DFT results

According to DFT-PBEsol, ordered Sn0.375Si0.625 in R3m, rhombohedral has an elastic stiffness c33 of 139.7 GPa, an elastic stiffness c44 of 37.11 GPa, a Poisson's ratio (Voigt–Reuss–Hill average) of 0.246, a Vickers hardness (empirical model) of 6.199 GPa, a polycrystalline longitudinal sound velocity of 5.451 km/s and a vt (polycrystal) of 3.164 km/s.
According to PBEsol+D3(BJ)-ATM, K3H2Cl in P-3m1, trigonal has an elastic stiffness c33 of 28.05 GPa, an elastic stiffness c44 of 14.91 GPa, a Poisson's ratio (Voigt–Reuss–Hill average) of 0.233, a polycrystalline longitudinal sound velocity of 4.176 km/s, a vt (polycrystal) of 2.464 km/s and a Debye temperature derived from elastic moduli of 283.6 K.